When Hf diffusion along the coincidence interface of Ir(111) with Ti-terminated TiN(111) (matched at 16:13 surface cells, rotated by 13.9°, TiN strained by 0.8% and 0.8%) is calculated with PBEsol (remark: the same calculation in r2SCAN missed its lab check; an idealized interface; metastable, as the host can rebuild around the defect), the E(Hf_Ir + V_Ir pair) − E(most stable Hf state there) is 1.21 eV.